Simulation summary

Calculations on In2TeSe2 (I41md) with HSE yield a theoretical bandgap of 2.20 eV.